formula; space group; case; method; remark; activation energy for V-vacancy-mediated diffusion at equilibrium under V-rich conditions, referenced to the most stable site [eV]; activation energy for V-vacancy-mediated diffusion at equilibrium under N-rich conditions, referenced to the most stable site [eV]
trigonal divanadium nitride; P-31m; dissolved Ga, rich limits set by the pure elements or spontaneous vacancies, ignoring other compounds; RPBE on r2SCAN geometries; the same calculation in r2SCAN missed its lab check; 4.78; 3.50
hexagonal vanadium mononitride; P-6m2; dissolved Mo, rich limits set by the pure elements or spontaneous vacancies, ignoring other compounds; optB86b-vdW on r2SCAN geometries; the same calculation in r2SCAN missed its lab check; 7.30; 4.56